When Al₂Ba in C2/m, No. 12 is calculated with r²SCAN, the spectral reflectance R(λ) at 450 nm is 53 %, the spectral reflectance R(λ) at 550 nm is 49 %, the spectral reflectance R(λ) at 633 nm is 46 % and the spectral reflectance R(λ) at 650 nm is 46 %.

When Ca₃Cu₃P₄O₁₆ in P2₁/c, No. 14 is calculated with r²SCAN, the m*_DOS (electrons) is 12 m_e, the conduction band effective density of states Nc at 300 K is 1.1e+21 per cm³, the splitting between the lowest CB and the next like-spin CB is 0.00 eV, the exchange splitting between the conduction band minima of the two spin channels is 0.03 eV, the hole eff. mass is 4.6 m_e and the hole DOS effective mass is 5.8 m_e.

When VMnRuAl in P4mm is calculated with r²SCAN, the ε′(633 nm) is 10 and the ε″(633 nm) is 30.

We ran r2SCAN+rVV10 on HgAcRbSe₃ in P2₁/m, No. 11 and found that its occupation n_4p per Rb atom is 6.0, its occupied Rb 4p band centre relative to the VBM is -10.44 eV, its occupation n_5d per Hg atom is 10, its occupied Hg 5d band centre relative to the VBM is -6.51 eV, its occupation n_6d per Ac atom is 1.8 and its occupation n_5f per Ac atom is 0.5.